rev-vdW-DF2 run on Pt(CH3)2(CO)2 adsorbed on Si-terminated PtSi(011) (axes b < a < c) precovered with 3.8 N(CH3)2 per nm², 1.58 nm² cell (remark: this method missed its lab check on clean surfaces) finished: adsorption energy (negative if bound) = -0.74 eV
r2SCAN meta-GGA run on monoclinic hafnium oxide, Sc-for-Hf substitution paired with a Mg-for-Hf substitution, in its lowest form at each charge (remark: the pair may not be bound; its two charges lie on unlike sites or axes; not checked against measurements) finished: transition level above valence band (-1/-3) = 0.79 eV, pressure coefficient of the transition level's height above the valence band (-1/-3) = 13 meV/GPa, pressure coefficient of the transition level's depth below the conduction band (-1/-3) = -7 meV/GPa
one-shot HSE06 on r²SCAN+rVV10 orbitals and geometries run on freestanding (100)-oriented antipolar Pbca Hf0.5Zr0.5O2 thin film with a thickness of 6 cation layers, indexed on a 10.0 × 5.2 × 5.1 Å cell, Hf and Zr in alternate planes, with 1 HF taken up on each face per 27 Å² cell (remark: not checked against measurements; sensitive to the arrangement of H; the k-mesh can miss a band edge) finished: ionisation energy (mean of both faces) = 8.88 eV, electron affinity (mean of both faces) = 3.13 eV, computed band gap (counting any surface states) = 5.74 eV
PBE0-D3(BJ) on r²SCAN+rVV10 geometries run on La2Si2O7 in the amorphous state, one Kr atom, at one cell's lowest site, centred 2.86 Å from the nearest atom of the undisturbed glass, closest contact Kr to O 3.01 Å (remark: not checked against measurements; a learned potential made the glass) finished: solution energy (from the free gas, negative if bound) = 0.01 eV
r²SCAN+rVV10//rev-vdW-DF2 run on bond-breaking step MoF5* → MoF4* + fluorine adatom on molybdenum (110) with a preadsorbed C2H5 density of 3.6 nm⁻², 1.12 nm² cell (remark: the same calculation in rev-vdW-DF2 missed its lab check on clean surfaces' barriers; the clean surface's value is doubtful) finished: energy of the transition state less that on the clean surface, both relative to the gas = -0.12 eV
HSE06 (partly with r²SCAN force constants) + T-matrix and Boltzmann transport run on 4H-silicon carbide, Cl at an interstitial site, 4H polytype, charge +1, no free-carrier scattering, 1e20 defects/cm³, averaged over directions (remark: the same calculation in r2SCAN missed its lab check on dopants that give free carriers; the defect's scattering is probably a little low) finished: lattice thermal conductivity at 300 K (with only the defect's force-constant change, as if it had no mass) = 322 W/(m K)
r²SCAN+rVV10 run on amorphous Ga2O3, one triplet O2 molecule, at one cell's bottleneck, in a ring of 6 Ga and 6 O atoms, centred 1.56 Å from the nearest atom of the undisturbed glass, closest contact O to O 2.32 Å (remark: a learned potential made the glass; bonds of the glass change; the search can miss sites where the gas takes an electron or reacts) finished: length of the hop over the barrier = 3.2 Å, largest net move of an atom of the glass in the hop over the barrier = 0.9 Å, barrier of that single hop from its shallower side (at coarser settings) = 0.68 eV, barrier of that single hop from its deeper side (at coarser settings) = 0.74 eV
PBEsol on HSE06 geometries run on A-type lanthanum oxide, O interstitial paired with an O interstitial, charge -1, spin 1/2, about C1 symmetry, nucleus: O with 6 O at 2.41 to 2.65 Å and 6 La at 2.53 to 2.72 Å, part of the defect and with the most spin (remark: this charge is never the stable one) finished: isotropic ¹⁷O hyperfine coupling a = -24.5 MHz, axial ¹⁷O hyperfine coupling b (A∥ = a + 2b) = -89.3 MHz, quadrupole coupling eQVzz/h of ¹⁷O = -10.0 MHz, net spin on the atom (in its Voronoi cell) = 0.593 electrons
r2SCAN meta-GGA run on wurtzite gallium nitride, Ca-for-Ga substitution paired with a B-for-Ga substitution, net spin 1 μB at charge 0 and 0 μB at charge -1 (remark: from an extrapolated curve; such barriers missed their lab check, and real ones can be far lower) finished: Marcus capture barrier (electron capture at charge 0) = 0.68 eV, classical capture barrier from the configuration-coordinate curves (hole capture at charge -1) = 0.00 eV, Marcus capture barrier (hole capture at charge -1) = 0.00 eV
HSE06 on r²SCAN geometries run on amorphous In-Zn oxide (In:Zn = 1:5), Zn atom (bonded to 4 O at 1.94 to 2.05 Å) (the lower in coupling of 2 such), defect-free, quenched sample 3 (remark: such values missed their lab check; a learned potential made the glass) finished: quadrupole coupling C_Q of ⁶⁷Zn = -16.6 MHz
LAK on r²SCAN geometries run on amorphous In-Ga-Zn oxide (In:Ga:Zn = 1:1:4), Zn atom (bonded to 4 O; 3.61 Å from the defect) at an O vacancy holding one H (charge -1; as H on metal; the missing O was bonded to 2 Ga and 2 Zn; nearest metals Zn at 1.3 Å, Ga at 1.9 Å, Ga at 2.4 Å, Zn at 2.5 Å and Zn at 2.9 Å) (remark: such values missed their lab check; a learned potential made the glass; metals trap two of the electrons, and in HSE06 such forms are almost never as stable as charge +1) finished: quadrupole coupling C_Q of ⁶⁷Zn = 13.2 MHz
TASK run on V_As close to the interface of Al2O3 and As-terminated In0.5Ga0.5As(001), 3.8 Å into the In0.5Ga0.5As from interface 1, the upper As-terminated (001) face of In0.5Ga0.5As against Al2O3, at a site bonded to 2 Ga + 2 In (remark: one site in one model; includes a wider rearrangement of the stack; not converged with the cell's size; the same calculation in HSE06 missed its lab check) finished: effective correlation energy U (charge 0) = -0.04 eV, effective correlation energy U (charge -1) = 0.08 eV